Simulation summary

GW (G₀W₀@PBE) gives CsPbI2Br perovskite [P4/mmm] a computed Eg of 2.01 eV.

SevenNet-0 (machine-learned potential) gives Mg1 O4 Sr3 [P4/mmm, no. 123] (on the lattice of Ca3MgO4) a single-crystal elastic constant C44 of 27.03 GPa, a Poisson's ratio νH in the Hill approximation of 0.370, a polycrystalline longitudinal sound velocity of 6.964 km/s, a transverse elastic wave velocity in the polycrystal of 3.161 km/s and an elastic-constant Debye temperature TD of 449.2 K.

LAK gives ordered ZrGe0.5Si0.5S [P-4m2, no. 115] (-0.8% biaxial strain in the (001) plane) a strain energy per atom of 2.303 meV atom⁻¹ and a ⟨σ∥⟩ (tension positive) of -2.271 GPa.

PBE predicts that As4 Co2 Zr9 [P4/mbm, no. 127] has a lattice parameter a of 12.36 Å and a c lattice constant of 3.715 Å.